Formula  Space group  Theory  Remark  Result
ordered Ta0.5Nb0.5W3  P4/mmm, no. 123  optB88-vdW  -  density of states within about 0.4 eV of the Fermi level 0.420 states/eV per atom
Bi4Sb2Se9  P-1, no. 2  PBEsol+D3(BJ)  doubtful: it includes the strain energy of another functional's geometry  energy of formation -0.34 eV per atom